W(110) with 3.5 F per nm² on its terrace, etch step *WO2 + *F → WO2F(g) (the W is an adatom, and takes F from the terrace), 1.13 nm² cell by r2SCAN+rVV10 -> zero-point vibrational energy correction to the activation barrier -0.01 eV
otherwise clean germanium(001)-2×1, strained by +1.5% in-plane, reaction SiH2* → SiH* + H* (decomposition of an adsorbed fragment; the group's H moves to a surface Ge atom that is two bonds from its site) bridging the two atoms of one dimer (Ge and Ge), in-plane supercell area 2.64 nm² by r2SCAN+rVV10 -> ZPVE correction to the activation barrier -0.11 eV, zero-point vibrational contribution to the energy of reaction -0.02 eV
Si0.5Ge0.5(100)-(2×1), with one F on each dimer atom, etch step F2(g) → F (on a further Ge) + F (on a further Si), with the surface's Ge-Si parted (the first reaction of F2 near the Si-Ge back bond of (*Ge)SiF3; once the site has reacted with 2 F2), at a site where one Ge atom starts bonded to Si at 2.36, Ge at 2.43, Ge at 2.44, Ge at 2.45 Å, 1.22 nm² cell by r2SCAN+rVV10 (remark: one random arrangement of the alloy; the saddle may be that of another motion) -> difference in zero-point energy between the transition state and the adsorbed state (TS minus adsorbed) -0.01 eV, ZPE correction to E$_{TS}$ (referenced to separated reactants) 0.01 eV
H-covered Si(001)-2×1, with one As atom in the nearest like top site that isn't bonded to the site, reaction H* + H* → H2(g) (recombinative desorption) at the two atoms of one dimer (Si-H and Si-H), no H on As, 2.36 nm² cell by r2SCAN+rVV10 -> ZPVE correction to the activation barrier -0.09 eV, change in the reaction energy on including ZPE, with the products fully separated -0.16 eV
β-Si$_3$N$_4$(0001) (NH$_2$: 6.0/nm², NH: 6.0/nm²), reaction N-SiH2(NEt2)* + N → N-SiH(NEt2)* + NH (hydrogen abstraction by a radical; following N-H* + SiH2(NEt2)2 → N-SiH2(NEt2)* + HNEt2; the grafted Si is bonded to one NH of the surface), A$_{cell}$ = 1.50 nm² by r2SCAN+rVV10 -> vibrational zero-point contribution to the energy barrier from the adsorbed state -0.11 eV, ZPE contribution to the barrier height measured from the separated reactants -0.10 eV, ΔZPVE from isolated reactants to isolated products -0.05 eV
bare α-quartz SiO2(0001), closed by siloxane bridges, reaction HfCl4 → HfCl3* + Cl* (dissociative adsorption), in-plane supercell area 1.44 nm² by r2SCAN+rVV10 (remark: the saddle may be that of another motion) -> ZPE shift of the forward reaction barrier, from the adsorbed state -0.02 eV, zero-point vibrational energy (ZPVE) correction to the TS energy, relative to the separated reactants -0.01 eV
dimer-reconstructed Si(100)-(2×1) surface with each dimer atom capped by one H, etch step (*Si)2(*SiH)SiF + HF(g) + HF(g) → (*Si)(*SiH)SiF2 + *SiH + HF(g) (HF breaking the Si-Si back bond, with a second HF as the proton's relay), 1.18 nm² slab cell by r2SCAN+rVV10 -> difference in zero-point energy between the transition state and the adsorbed state (TS minus adsorbed) -0.15 eV, ZPE correction to E$_{TS}$ (referenced to separated reactants) 0.00 eV, zero-point contribution to E$_{coads}$ of both molecules before reaction 0.15 eV, reaction ZPE change, ΔZPE_rxn (separated products minus separated reactants) 0.02 eV
hydroxylated monoclinic ZrO2(-111), with 4.5 bridging OH per nm², reaction O-Zr(C5H5)(NMe2)2* → O-Zr(C5H5)(NMeCH2)* + HNMe2 (hydrogen transfer between ligands; following O-H* + ZrCp(NMe2)3 → O-Zr(C5H5)(NMe2)2* + HNMe2; the grafted Zr is bonded to two O of the surface), 1.33 nm² cell by r2SCAN+rVV10 -> ZPVE correction to the activation barrier -0.13 eV, change in the reaction energy on including ZPE, with the products fully separated -0.10 eV